{"formula": "Bi1 Se4 V1", "sg": "Cm, No. 8", "xc": "LDA", "density of states within about 0.2 eV of the Fermi energy [states/eV per atom]": 0.456}
{"formula": "C1 N4 Nb4 Ta1", "sg": "Amm2, No. 38", "case": "at 12 GPa", "xc": "r2SCAN", "density of states within about 0.2 eV of the Fermi energy [states/eV per atom]": 0.294}
{"formula": "Co2 Cu1 W1", "sg": "P3m1, No. 156", "xc": "r2SCAN", "density of states within about 0.2 eV of the Fermi energy [states/eV per atom]": 0.856, "mean Fermi velocity ⟨vF⟩ [10⁵ m/s]": 3.122, "DOS spin polarization near EF [%]": -44.17, "largest local magnetic moment (spin contribution) [μB]": 1.987}
{"formula": "Ru2NiSi6", "sg": "Immm", "xc": "LDA", "density of states within about 0.2 eV of the Fermi energy [states/eV per atom]": 0.367}
{"formula": "Cd1 Cu1 O2", "sg": "P4/mmm, No. 123", "xc": "PBE", "density of states within about 0.2 eV of the Fermi energy [states/eV per atom]": 0.198, "mean Fermi velocity ⟨vF⟩ [10⁵ m/s]": 6.069, "Hill shear modulus [GPa]": 47.41, "VRH-averaged elastic modulus E [GPa]": 127.4, "single-crystal elastic constant C11 [GPa]": 282.9, "single-crystal elastic constant C12 [GPa]": 166.7}
{"formula": "C1 Ge2 Si1", "sg": "P3m1, No. 156", "case": "at 1 GPa", "xc": "r2SCAN+rVV10", "density of states within about 0.2 eV of the Fermi energy [states/eV per atom]": 0.372, "mean Fermi velocity ⟨vF⟩ [10⁵ m/s]": 6.938}
{"formula": "Ru1 Si1 V1", "sg": "F4̄3m, No. 216", "xc": "r2SCAN", "density of states within about 0.2 eV of the Fermi energy [states/eV per atom]": 1.508, "mean Fermi velocity ⟨vF⟩ [10⁵ m/s]": 2.379}
{"formula": "Hf1 Se4 Sn1", "sg": "Cmmm, No. 65", "xc": "LDA", "density of states within about 0.2 eV of the Fermi energy [states/eV per atom]": 0.238}